Calculated properties

Within DFT (r2SCAN), K₃Ga₂(PO₄)₃ (space group Pna2₁, no. 33) is found to have an electrons per atom (filled shells, K 3p) of 6.0, a band centre from the valence band top (filled shells, K 3p) of -11.17 eV, an electrons per atom (filled shells, Ga 4s) of 0.5, a band centre from the valence band top (filled shells, Ga 4s) of -7.66 eV, an electrons per atom (filled shells, Ga 4p) of 0.8 and a band centre from the valence band top (filled shells, Ga 4p) of -5.08 eV.
Within r2SCAN+rVV10, EuUBr6 (space group C2/c) is found to have a site moments (U) of 2.16 μB.
RaSbO2At (space group Cmcm) was studied in hybrid DFT (HSE06), where its computed least direct gap equals 3.36 eV, its computed band gap with spin-orbit coupling equals 2.58 eV and its computed least direct gap with spin-orbit coupling equals 2.94 eV.
Y₃MgCu₃ (space group Cmcm, no. 63) was studied in DFT (r2SCAN), where its interband ε2 (3 eV) equals 5.6 and its interband ε2 (5 eV) equals 4.0.
Within hybrid DFT (HSE06), Ra₂AtBrF₂ (space group P4mm, no. 99) is found to have a computed least direct gap of 4.78 eV, a computed band gap with spin-orbit coupling of 3.87 eV and a computed least direct gap with spin-orbit coupling of 3.87 eV.
Mg₂Ir₂PdZn₅ (space group P4/mbm, no. 127) was studied in DFT (r2SCAN), where its plasma frequency equals 4.02 eV, its rms Fermi velocity equals 4.93 ×10⁵ m/s, its resistivity times mean free path equals 16.6 ×10⁻¹⁶ Ω m², its lowest plasma frequency equals 3.59 eV, its highest plasma frequency equals 4.77 eV and its resistivity times mean free path along best axis equals 14.2 ×10⁻¹⁶ Ω m².
Within r2SCAN + spin-orbit coupling, MnInCrSe₃ (space group Cmcm, no. 63) is found to have a magnetic anisotropy constant of 0.38 MJ/m³, a magnetic anisotropy energy of 0.16 meV per magnetic atom and a spin magnetisation of 0.13 T.
Within DFT (r2SCAN), the 99Ru Mössbauer spectrum of Ra₂SrRuO₆ (space group Fm3̄m, no. 225) is found to have an isomer shift against Ru metal (Ru) of 0.35 mm/s, a quadrupole coupling (Ru) of -0.50 mm/s, a field gradient Vzz (Ru) of -6.50 ×10²¹ V/m² and a field gradient's asymmetry (Ru) of 0.00.
Na₃SnSiO₄(BO₃) (space group P2₁/m, no. 11) was studied in r2SCAN shifted to the HSE06 gap, where its onset of direct absorption at 1 per μm equals 5.51 eV, its computed onset above band gap equals 0.61 eV, its onset of direct absorption at 10 per μm equals 6.79 eV, its direct absorption at 589 nm equals 0.00 per μm and its efficiency of an ideal solar cell 0.5 μm thick by direct absorption equals 0.0 %.
KFeAlH₆ (space group P312, no. 149) was studied in hybrid DFT (HSE06), where its computed least direct gap equals 3.56 eV and its computed band gap with spin-orbit coupling equals 3.49 eV.
ScRhIrSn (space group I4̄m2, no. 119) was studied in DFT (r2SCAN), where its interband ε2 (0.5 eV) equals 9.5, its interband ε2 (0.75 eV) equals 10, its interband ε2 (1 eV) equals 16, its interband ε2 (1.25 eV) equals 15, its interband ε2 (1.5 eV) equals 15 and its interband ε2 (2 eV) equals 18.
Ca₄GeAs (space group P4/mmm, no. 123) was studied in DFT (r2SCAN), where its mean Bader charge (Ca) equals 1.32 e, its mean Bader charge (Ge) equals -2.87 e and its mean Bader charge (As) equals -2.39 e.
Within DFT (r2SCAN), La₂In₃Sn (space group Pmm2, no. 25) is found to have a width of hyperbolic range of 0.00 eV and a mean interband ε2 from 800 to 2500 nm of 24.
Sc₅Pt₆Al (space group Immm, no. 71) was studied in DFT (r2SCAN), where its energy of formation equals -1.25 eV/atom.
Mg₄In₃ (space group Immm, no. 71) was studied in DFT (r2SCAN), where its volume equals 22.6 Å³/atom.
Sc₃Al (space group P6₃/mmc, no. 194) was studied in DFT (r2SCAN), where its absorption of a small sphere in water (400 to 700 nm) equals 19 μm²/μm³ and its absorption of a small sphere in water (700 to 1350 nm) equals 5.4 μm²/μm³.